Simulation summary

Ce2OsN3 in Immm, 189Os Mössbauer spectrum by r²SCAN → isomer shift against a source of ¹⁸⁹Ir (Os) -0.36 mm/s